According to HSE06, C24H22I6S6 [P-1, no. 2] has a calculated electronic band gap of 1.44 eV.

At the HSE06 level, Ca3SiO5 [Cm, no. 8] shows a calculated electronic band gap of 5.47 eV.

At the r2SCAN level, RbKPt2O4 [Amm2, no. 38] shows a calculated electronic band gap of 0.46 eV.

According to GW (G₀W₀@r²SCAN), MgV2O5 [Cmcm, no. 63] has a calculated electronic band gap of 3.51 eV.